Simulation summary

Ba6PtNi intermetallic [#163], (10-10) surface, 13.2 Å thick film by r2SCAN+rVV10 => theoretical E_gap 0.0 eV
InGaAl2NP3 [#8] by SOGGA11 => theoretical E_gap 0.0 eV
tantalum tungsten silicide (TaWSi) [#189] by PBEsol => theoretical E_gap 0.0 eV
Y3Bi2S [P-3m1], (10-10) surface, 14.6 Å film by HSE06 => theoretical E_gap 0.0 eV
MgSc4Al5 intermetallic [#123], (101) surface, 12.5 Å thick film by HSEsol => theoretical E_gap 0.0 eV
NiV2Se4 [C2/m], (010) surface, 6.7 Å film by r2SCAN => theoretical E_gap 0.0 eV
Ba3Au4Cu2 [C2/m] by HSE06 => theoretical E_gap 0.0 eV
RbO8 [C2/m], (100) surface, 7.0 Å film by HSE06 => theoretical E_gap 0.0 eV
cesium gold telluride (CsAuTe) [#51], (001) surface, 14.5 Å thick film by HSE03+SOC => theoretical E_gap 1.6 eV
NbV4Mn5 intermetallic [#123], (101) surface, 11.3 Å thick film by r2SCAN+rVV10 => theoretical E_gap 0.0 eV
zirconium molybdenum germanide (Zr2MoGe2) [#127], (100) surface, 10.2 Å thick film by HISS+SOC => theoretical E_gap 0.0 eV
HfSeTe [#11] by HSEsol => theoretical E_gap 0.2 eV
Pb2SnSTeSe [Cm] by HSE03 => theoretical E_gap 0.3 eV
Ru4Sb3AsS4 [#1] by GW (G₀W₀@PBE) => theoretical E_gap 1.3 eV
BaYPd2Ga2 intermetallic [#164], (11-20) surface, 6.8 Å thick film by HISS => theoretical E_gap 0.0 eV
CoCu2 intermetallic [#187], (11-20) surface, 6.2 Å thick film by HSE06 => theoretical E_gap 0.0 eV